{"formula": "Zn(N(CH3)2) adsorbed on W(110)", "xc": "rev-vdW-DF2", "closest Zn(ads)–W(surf) contact [angstrom]": 2.66, "closest N(ads)–W(surf) contact [angstrom]": 2.17, "d_Zn–N of the adsorbed species [angstrom]": 2.14, "d_C–N of the adsorbed species [angstrom]": 1.48}